Calculated properties

According to r²SCAN, vanadium aluminum carbide (V$_{2}$AlC) (P6$_{3}$/mmc, #194) (MAX phase, tensile loading along [2-1-10] under uniaxial-stress conditions) (remark: run without spin, though a magnetic state lies lower at the highest stress) has a length of the most stretched Al–Al bond at 0% tensile strain of 2.885 angstrom, a length of the most stretched Al–Al bond at 1% tensile strain of 2.913 angstrom, a length of the most stretched Al–Al bond at 2.5% tensile strain of 2.957 angstrom, a length of the most stretched Al–Al bond at 5% tensile strain of 3.029 angstrom, a length of the most stretched Al–Al bond at 7.5% tensile strain of 3.101 angstrom and a length of the most stretched Al–Al bond at 10% tensile strain of 3.173 angstrom.